crystal; case; method; remark; O 1s XPS shift due to initial-state effects, measured from the substrate's own peak [eV]
bare monoclinic HfO2(-111); "O atom (in C11H10Co2O5; bonded to C; one of 3 alike) of the adsorbed product of the step CCTBA → CO* + C11H10Co2O5* (CCTBA dissociates at its Co-C bond), coverage 0.76 per nm²"; r²SCAN ΔSCF on r²SCAN+rVV10 geometries; "its lab check passed, but had no case like this; the product may have lower forms"; 2.57